Simulation summary

rev-vdW-DF2//r2SCAN+rVV10 run on SiO2(101) surface (α-cristobalite) bearing 4.9 OH/nm² as single silanols, reaction O-SiMe(OMe)2* + O3 → O-Si(OMe)2(OOOMe)* (oxidant's insertion; following O-H* + SiMe(OMe)3 → O-SiMe(OMe)2* + MeOH; the grafted Si is bonded to one O of the surface), 1.63 nm² cell (remark: not checked against measurements; other bonds change too) finished: energy of the product relative to the separated reactants = -2.53 eV
r2SCAN run on Ga2O3 (R-3c, rhombohedral), corundum-type structure, in tension along [2-1-10], other stresses relaxed finished: Young's modulus E in the linear elastic regime = 301 GPa
r2SCAN run on RuSi (Pm-3m), Na on Ru's site (remark: not checked against measurements) finished: dissolution energy of Na with elemental bulk Na and Ru as reference states = 4.23 eV
r2SCAN+rVV10 run on antipolar Pbca-HfO2 with 6.25% of the host cations replaced by holmium and 1.56% of the oxygen sites left vacant to compensate, stress-free, one quasi-random Hf30Ho2O63 cell (remark: not checked against measurements) finished: ΔE relative to the polar Pca2_1 phase = -15.4 meV per formula unit